Simulation summary

## GaGe2Sb [I-42d]
DFT (PBEsol) results
remark: without LO-TO splitting
highest Γ-point phonon frequency: 269 1/cm